We ran r2SCAN-D4//ωB97X-D3(BJ) on the gas-phase abstraction Nb((CH3)3CN)(N(CH3)2)3 + OH → Nb((CH3)3CN)(CH3NCH2)(N(CH3)2)2 + H2O (remark: the same calculation in ωB97M-V missed its lab check on transition metals' reaction enthalpies) and found that its ΔH of reaction at 298 K is -125.9 kJ/mol.

We ran PW6B95-D3(BJ)//ωB97X-D3(BJ) on the ligand redistribution SnH3(CH3)(g) + SiH4(g) → SnH4(g) + SiH3CH3(g) (remark: not checked against measurements) and found that its ΔH of reaction at 298 K is -18.5 kJ/mol.

When the protolytic ligand substitution of GaF3(g) with HN(CH3)2(g) that produces Ga(N(CH3)2)F2(g) and releases HF(g) is calculated with PBE0-D3(BJ)//ωB97X-D3(BJ), the ΔH of reaction at 298 K is 18.3 kJ/mol.

When the formation of PtH(CH3)(PF3)3 from Pt(PF3)3 and CH4 by gas-phase oxidative addition is calculated with PBE0-D3(BJ)//ωB97X-D3(BJ) (remark: the same calculation in ωB97M-V missed its lab check on transition metals' reaction enthalpies; the path may end in a higher isomer of the product), the ΔH of reaction at 298 K is 68.2 kJ/mol.

We ran PBE0-D3(BJ)//ωB97X-D3(BJ) on the ligand redistribution WBr5(g) + AlCl3(g) → WBr4Cl(g) + AlBrCl2(g) (remark: not checked against measurements; strong spin-orbit coupling is left out) and found that its ΔH of reaction at 298 K is 1.6 kJ/mol.

We ran PBE0-D3(BJ)//ωB97X-D3(BJ) on the ligand redistribution TaHBr4(g) + BH3(g) → TaH2Br3(g) + BH2Br(g) (remark: not checked against measurements) and found that its ΔH of reaction at 298 K is 51.7 kJ/mol.

When the gas-phase reaction MoO2(OH)Br + H2O → MoO2(OH)2 + HBr is calculated with r2SCAN-D4//ωB97X-D3(BJ) (remark: the same calculation in ωB97M-V missed its lab check on transition metals' reaction enthalpies), the ΔH of reaction at 298 K is 27.1 kJ/mol.

We ran ωB97M-V//ωB97X-D3(BJ) on the gas-phase oxygen atom transfer reaction RhH(PF3)3 + N2O → RhH(O)(PF3)3 + N2 (remark: this method missed its lab check on transition metals' reaction enthalpies; a species has a lower, rearranged form; a species is a high-lying triplet, not what would really form) and found that its ΔH of reaction at 298 K is 3.2 kJ/mol, its Gibbs free energy of reaction at 100 °C and 1 bar is 0.1 kJ/mol, its Gibbs free energy of reaction at 200 °C and 1 bar is -0.6 kJ/mol, its Gibbs free energy of reaction at 300 °C and 1 bar is -1.4 kJ/mol and its Gibbs free energy of reaction at 400 °C and 1 bar is -2.2 kJ/mol.